Computed values

[TPSS] simple cubic germanium (remark: doubtful): ⟨v_F⟩ = 14.64 10⁵ m/s
[revTPSS] PdAu2Cu (space group P3m1), external pressure of 8 GPa (remark: doubtful): ⟨v_F⟩ = 7.958 10⁵ m/s
[DFT (PBEsol)] La3Mg (space group Pm-3m): ⟨v_F⟩ = 3.730 10⁵ m/s, shear modulus (VRH average) = 20.39 GPa, Young's modulus E in the Hill approximation = 50.86 GPa, elastic tensor component C11 = 54.05 GPa, elastic tensor component C12 = 23.30 GPa, elastic tensor component C44 = 24.63 GPa
[DFT (r2SCAN)] TiHfGe2 (space group Cmmm), at 5 GPa (remark: doubtful): ⟨v_F⟩ = 4.521 10⁵ m/s
[DFT (r2SCAN)] hafnium nitride (space group P63/mmc), +1% (0001) biaxial strain (remark: doubtful): ⟨v_F⟩ = 5.042 10⁵ m/s
[DFT (PBEsol)] NiAg2 (space group Immm): ⟨v_F⟩ = 4.691 10⁵ m/s
[DFT (PBEsol)] cadmium telluride (space group I-4m2), same cell size and shape as HgTe: ⟨v_F⟩ = 11.72 10⁵ m/s
[PW91] RuSi (space group Fm-3m): ⟨v_F⟩ = 3.197 10⁵ m/s
[DFT (r2SCAN)] Ni2CuSn (space group P-6m2) (remark: doubtful): ⟨v_F⟩ = 4.653 10⁵ m/s
[DFT (PBE)] AgZn (space group P4/mmm), input structure: Cmmm, No. 65 (remark: doubtful): ⟨v_F⟩ = 14.10 10⁵ m/s
[RPBE] HgZn2Sn (space group F-43m): ⟨v_F⟩ = 11.06 10⁵ m/s
[DFT (PBE)] L10 NiCu: ⟨v_F⟩ = 2.810 10⁵ m/s